t-HfO<sub>2</sub>, +3% biaxial strain in the (110) plane, other dimensions held by hybrid DFT (HSE06) → calculated band gap 6.33 eV; vs measured: unstrained HfO2 (phase not stated): band gap 5.65 eV (indirect)
Lu<sub>3</sub>ScC<sub>2</sub>F<sub>4</sub> (space group Cm) by DFT (r2SCAN) → calculated band gap 1.26 eV
Ta<sub>5</sub>Ni (space group C2/m) by BEEF-vdW → calculated band gap 0.00 eV
B2 ScZn by MS0 → calculated band gap 0.00 eV
diamond (C), +2.4% uniaxial strain along [111], other dimensions held by SCC-DFTB (tight binding) → calculated band gap 6.23 eV; vs measured: C (diamond, Fd-3m): band gap 5.45 eV (undoped)
Hf2TiGeO8 (space group C222), on the lattice of Hf2SnGeO8 by GW (G0W0@PBEsol) → calculated band gap 4.74 eV
LaLiZn<sub>2</sub>Al (space group Imm2) by HSE12s → calculated band gap 0.00 eV
MgSnP<sub>2</sub>O<sub>8</sub> (space group C2/m) by hybrid DFT (HSE06) → calculated band gap 4.95 eV
Cs<sub>2</sub>PdSe<sub>2</sub> (space group Immm), on the lattice of Cs2PdS2 by WC → calculated band gap 0.76 eV
In<sub>2</sub>SnS (space group I-42d) by PBE0 (remark: doubtful: the run may have ended in a false, metastable or unconverged electronic or spin state) → calculated band gap 0.16 eV
MgCu<sub>2</sub>B<sub>2</sub> (space group I4/mmm) by hybrid DFT (HSE06) → calculated band gap 0.00 eV
NaIrTe<sub>2</sub> (space group P6<sub>3</sub>/mmc), +0.75% biaxial strain in the (0001) plane by PBE0 → calculated band gap 1.68 eV
CrRh (space group Pmma), at 2 GPa by r2SCAN+rVV10 → calculated band gap 0.00 eV
W<sub>3</sub>Si<sub>4</sub> (space group I4/mmm) by HISS+SOC → calculated band gap 0.00 eV
Cs2AgPBr6 (space group Fm-3m) by HSEsol → calculated band gap 1.16 eV
SiO<sub>2</sub> (space group P2<sub>1</sub>/c), -1.6% biaxial strain in the (001) plane by hybrid DFT (HSE06) → calculated band gap 7.60 eV; vs measured: unstrained SiO2 (amorphous, fused silica): band gap 9.0 eV (298 K)